Computed values

crystal	system	functional	remark	ground-state intrinsic atomic orbital charge q$_{IAO}$ of O [e]
SiO2 on the polar faces of 4H-SiC	O atom (bonded to 3 Si at 1.74 to 1.81 Å; 4.7 Å from the defect's centre; 5.6 Å into the amorphous SiO2 from the interface at the C face (000-1) of 4H-SiC) at an O vacancy (charge +2; 2.5 Å into the amorphous SiO2 from the interface at the C face (000-1) of 4H-SiC) in a stack	DFT-HSE06	one small model of the interface; atoms move off their sites	-0.85